{"compound": "Mg₄Sc₅Au", "space_group": "#123", "system": "Al atom occupying a Mg lattice site (8-fold site), substituted fraction x = 1/16", "method": "PBEsol", "average DOS within approximately ±0.4 eV of the Fermi level [states/eV per atom]": 1.007}
{"compound": "SnSi4C3Ge2", "space_group": "P3m1", "system": "P substituting for C (next to 1 Si), 1 in 9", "method": "r²SCAN", "average DOS within approximately ±0.4 eV of the Fermi level [states/eV per atom]": 0.168}
{"compound": "Pd₇Pb₈", "space_group": "#10", "method": "N12", "average DOS within approximately ±0.4 eV of the Fermi level [states/eV per atom]": 0.490}
{"compound": "TiAu₄", "space_group": "#12", "system": "Ge atom occupying an Au lattice site, substituted fraction x = 1/24", "method": "PBEsol", "average DOS within approximately ±0.4 eV of the Fermi level [states/eV per atom]": 0.654}
{"compound": "YbCu₂", "space_group": "#194", "system": "Pd atom occupying a Cu lattice site (site 1 of 2), substituted fraction x = 1/24", "method": "SG4", "remark": "doubtful", "average DOS within approximately ±0.4 eV of the Fermi level [states/eV per atom]": 0.470}
{"compound": "YZrBi", "space_group": "#139", "method": "HSE06", "average DOS within approximately ±0.4 eV of the Fermi level [states/eV per atom]": 0.808}
{"compound": "ScGeSe", "space_group": "#129", "system": "neutral Se self-interstitial, supercell size: 24 atoms", "method": "r²SCAN", "average DOS within approximately ±0.4 eV of the Fermi level [states/eV per atom]": 0.202}
{"compound": "Mn2CoGe", "space_group": "F-43m", "system": "Mg substituting for Ge, 1 in 8", "method": "r²SCAN", "average DOS within approximately ±0.4 eV of the Fermi level [states/eV per atom]": 0.402, "DOS spin polarization near EF [%]": -8.16, "net spin magnetic moment per cell [Bohr magnetons]": 69.99, "largest on-site spin moment [Bohr magnetons]": 3.830}
{"compound": "TaRh7", "space_group": "Fm-3m", "system": "Ir substituting for Rh (next to 12 Rh), 1 in 28", "method": "PBEsol", "average DOS within approximately ±0.4 eV of the Fermi level [states/eV per atom]": 1.002}
{"compound": "ordered Hf₀.₅Ti₀.₅Mn₂", "space_group": "#216", "system": "neutral Mn-on-Hf antisite defect, supercell size: 24 atoms", "method": "optB88-vdW", "average DOS within approximately ±0.4 eV of the Fermi level [states/eV per atom]": 1.320, "DOS spin polarization near EF [%]": 24.21, "net spin magnetic moment per cell [Bohr magnetons]": 13.98, "largest on-site spin moment [Bohr magnetons]": 3.088}
{"compound": "hcp Ni", "space_group": "#194", "method": "r2SCAN-L", "average DOS within approximately ±0.4 eV of the Fermi level [states/eV per atom]": 1.558, "DOS spin polarization near EF [%]": -75.40, "largest on-site spin moment [Bohr magnetons]": 0.667, "measured": "Ni (fcc, Fm-3m): ordered moment = 0.6 μB (for Ni, 0 K, neutron diffraction)"}
{"compound": "Pd₃Au₄", "space_group": "#71", "system": "neutral Pd vacancy (next to 9 Au and 3 Pd), supercell size: 35 atoms", "method": "TM", "average DOS within approximately ±0.4 eV of the Fermi level [states/eV per atom]": 0.687}
{"compound": "ZrRuAl", "space_group": "P31m", "system": "neutral Zr-on-Al antisite, 27-atom cell", "method": "HSE06", "average DOS within approximately ±0.4 eV of the Fermi level [states/eV per atom]": 0.495}
{"compound": "Ti₅PdSb₂", "space_group": "#15", "system": "vanadium atom occupying a Ti lattice site (6-fold site), substituted fraction x = 1/20", "method": "r2SCAN+SOC", "average DOS within approximately ±0.4 eV of the Fermi level [states/eV per atom]": 1.079}
{"compound": "ordered Hf₀.₅Zr₂.₅Ru₂", "space_group": "#123", "system": "Pt atom occupying a Ru lattice site (site 1 of 2), dopant: Pt, 12.5%", "method": "optB88-vdW", "average DOS within approximately ±0.4 eV of the Fermi level [states/eV per atom]": 0.667}
{"compound": "YMnCrSi2", "space_group": "I-4m2", "method": "HSE06", "average DOS within approximately ±0.4 eV of the Fermi level [states/eV per atom]": 0.247, "DOS spin polarization near EF [%]": 28.07, "largest on-site spin moment [Bohr magnetons]": 3.904}
{"compound": "Sc₅TeSe₅", "space_group": "#2", "system": "neutral Sc-on-Se antisite defect (site 1 of 3), supercell size: 33 atoms", "method": "HSE06", "average DOS within approximately ±0.4 eV of the Fermi level [states/eV per atom]": 0.452}
{"compound": "YGa₅Al", "space_group": "#123", "method": "HSE06", "average DOS within approximately ±0.4 eV of the Fermi level [states/eV per atom]": 0.333}
{"compound": "Ba₂CaBiO₆", "space_group": "#148", "method": "r2SCAN+SOC", "average DOS within approximately ±0.4 eV of the Fermi level [states/eV per atom]": 0.846}
{"compound": "Cu5O8", "space_group": "F-43m", "method": "r²SCAN", "remark": "doubtful", "average DOS within approximately ±0.4 eV of the Fermi level [states/eV per atom]": 0.497, "DOS spin polarization near EF [%]": 87.74, "G_Hill [GPa]": 37.47, "Young's modulus (Voigt–Reuss–Hill average) [GPa]": 102.7, "elastic tensor component C11 [GPa]": 162.9, "elastic tensor component C12 [GPa]": 117.7}
{"compound": "CaLa₂CrO₆", "space_group": "#148", "method": "LDA", "average DOS within approximately ±0.4 eV of the Fermi level [states/eV per atom]": 0.370, "DOS spin polarization near EF [%]": 100, "largest on-site spin moment [Bohr magnetons]": 2.006}
{"compound": "tetragonal Pt₃Al", "space_group": "#127", "method": "MS-B86bl", "average DOS within approximately ±0.4 eV of the Fermi level [states/eV per atom]": 0.527}
{"compound": "In₅N₂As₃", "space_group": "#44", "system": "Sn atom occupying an As lattice site (site 1 of 2), substituted fraction x = 1/9", "method": "WC", "average DOS within approximately ±0.4 eV of the Fermi level [states/eV per atom]": 0.118}
{"compound": "MnCuFe8Pd4Ni2", "space_group": "I4/mmm", "method": "r²SCAN", "average DOS within approximately ±0.4 eV of the Fermi level [states/eV per atom]": 0.668, "DOS spin polarization near EF [%]": -53.96, "largest on-site spin moment [Bohr magnetons]": 3.178}